amorphous In-Zn-O with In:Zn = 1:3, In atom (bonded to 6 O; 3.38 Å from the defect) at interstitial H (charge -1; as a hydroxyl; nearest metals In at 2.4 Å, In at 2.5 Å, Zn at 2.6 Å, Zn at 2.8 Å and In at 3.0 Å) | HSE06 on r²SCAN geometries (remark: such values missed their lab check, which had only other elements; a learned potential made the glass; it may ionize in a larger cell; metals trap two of the electrons, and in HSE06 such forms are almost never as stable as charge +1) | nuclear quadrupole interaction constant C_Q(¹¹⁵In): -246 MHz
H3PO4-induced splitting of the Si–N bond in a water-solvated silicon nitride cluster (Si(NH2)3-NH2), associative attack at 1 molar etchant, with 6 more water molecules included explicitly | LC-ωPBE-D3(BJ)/SMD//B3LYP-D4 (remark: this method missed its lab check) | relative Gibbs energy of the pre-reactive complex (25 °C, separated reactants as zero): -23.6 kJ mol⁻¹ | activation free energy ΔG‡ from the isolated reactants to TS1 at 25 °C (H transfer with formation of the Si-O bond): -4.7 kJ mol⁻¹ | free energy ΔG of the reaction intermediate referenced to infinitely separated reactants (adduct, 25 °C): -91.7 kJ mol⁻¹ | Gibbs energy at 25 °C of the second transition state, where the silicon–nitrogen bond breaks, referenced to infinitely separated reactants: -43.7 kJ mol⁻¹ | G(product complex) − G(separated reactants) at 25 °C: -111.5 kJ mol⁻¹